Computed values

Crystal  Space group  System  Theory  Remark  Energy of formation [eV]
tantalum molybdenum selenide (Ta3MoSe8)  No. 1  neutral V_Ta defect (site 3 of 3), 24-atom cell, from the pure elements  optB88-vdW  doubtful: it includes the strain energy of another functional's geometry  3.4
rock-salt ScP  Fm-3m  neutral P vacancy, 32-atom cell, P-rich  PW91  doubtful: it includes the strain energy of another functional's geometry  2.9
strontium gallium hydride (SrGa2H2)  No. 164  neutral V_Sr defect, 40-atom cell, from the pure elements  r²SCAN  doubtful  3.6
KScSTe  R3m  neutral Sc interstitial, 28-atom cell, from the pure elements  PBE  -  2.0
InAlN2  I-42d  neutral O interstitial, 32-atom cell, from the pure elements  LDA  -  0.5
tin silicide (SnSi5)  No. 156  neutral V_Si defect (site 5 of 5), 24-atom cell, Sn-rich  PET-OMat-S (machine-learned potential)  -  3.3
RuZnB4  Pmm2  neutral Ru vacancy, 24-atom cell, from the pure elements  PBE  -  3.4
Ge1 N4 Si2  No. 6  neutral Si_Ge defect (site 2 of 2), 28-atom cell, from the pure elements  SevenNet-l3i5 (machine-learned potential)  -  -2.5
gallium germanide (Ga3Ge2)  No. 166  neutral V_Ga defect (next to 6 Ga and 6 Ge), 35-atom cell, Ga-rich  PBEsol  doubtful: it includes the strain energy of another functional's geometry  0.3
tungsten iridium oxide (WIrO6)  No. 123  neutral W_Ir defect, 32-atom cell, from the pure elements  LDA  doubtful: it includes the strain energy of another functional's geometry  -6.6
ordered GaSe0.5S0.5  -  neutral S_Se defect in a sheet, 36-atom cell, from the pure elements  SevenNet-l3i5 (machine-learned potential)  -  -0.2
intermetallic Ti4TaNb2Al9  No. 47  neutral Ta_Nb defect (site 1 of 2), 32-atom cell, from the pure elements  PET-OMat-S (machine-learned potential)  -  0.2
magnesium zinc selenide (MgZn5Se6)  No. 25  neutral V_Zn defect (site 1 of 3), 24-atom cell, from the pure elements  r²SCAN  -  3.9
Ti  Fm-3m  neutral H interstitial, 36-atom cell, from the pure elements  MACE-MPA-0 (machine-learned potential)  -  -0.7
titanium oxide (TiO2)  No. 62  neutral V_O defect (3-fold site), 24-atom cell, O-rich  SevenNet-0 (machine-learned potential)  -  5.3
O6 Si2 Sn1  No. 5  neutral V_Sn defect, 36-atom cell, from the pure elements  PBEsol  -  12.2
InGa2As3  P3m1  neutral F interstitial, 24-atom cell, from the pure elements  PBE  -  -2.0
intermetallic Ir3Rh  No. 139  neutral Rh_Ir defect (site 1 of 2), 32-atom cell, Rh-rich  PET-MAD-S 1.6 (machine-learned potential)  -  -0.1
Nb1 S1 Se3 W1  No. 156  neutral V_Se defect (site 2 of 3), 24-atom cell, from the pure elements  PET-MAD-S 1.6 (machine-learned potential)  doubtful: it includes the strain energy of another functional's geometry  3.6
S1 Se1 Zr1  No. 12  neutral Zr_i defect, 36-atom cell, from the pure elements  rev-vdW-DF2  -  -1.9
RhAl3  Pm-3m  neutral Al vacancy, 32-atom cell, Al-rich  PBE  doubtful: it includes the strain energy of another functional's geometry  0.1
rhombohedral Sb2Se3  R-3m  neutral Se vacancy (3-fold site), 35-atom cell, Sb-rich  PBE+D3(BJ)  -  1.2
Ta2NbSi6  C222  neutral Ta-on-Nb antisite, 36-atom cell, from the pure elements  WC  doubtful: it includes the strain energy of another functional's geometry  0.2
stishovite (SiO2)  No. 136  neutral V_Si defect, 24-atom cell, Si-rich  PET-OMat-S (machine-learned potential)  -  13.7
CsCl-type CsI  Pm-3m  neutral I vacancy, 32-atom cell, Cs-rich  PBE  -  0.3
GeSn5N8  F-43m  neutral N vacancy (next to 1 Ge and 3 Sn), 28-atom cell, from the pure elements  SevenNet-0 (machine-learned potential)  -  0.8
ordered AlP0.5As0.5  No. 115  neutral As_Al defect, 32-atom cell, from the pure elements  PET-OMat-S (machine-learned potential)  -  2.3
intermetallic SrMg2Bi2  No. 164  neutral V_Mg defect, 30-atom cell, from the pure elements  r²SCAN  -  2.3
ordered GaTe0.25Se0.25S0.5  No. 160  neutral S_Se defect, 32-atom cell, from the pure elements  PET-OMat-S (machine-learned potential)  doubtful: it includes the strain energy of another functional's geometry  -0.2
C4 Hf5 N1  No. 166  neutral C_i defect, 30-atom cell, from the pure elements  LDA  doubtful: it includes the strain energy of another functional's geometry  4.2
Ge3Si3N8  R3  neutral N vacancy (next to 2 Ge and 1 Si), 28-atom cell, from the pure elements  MS2  doubtful: it includes the strain energy of another functional's geometry  3.2
tetragonal BiOBr  No. 129  neutral V_Br defect, 24-atom cell, from the pure elements  rev-vdW-DF2  -  3.2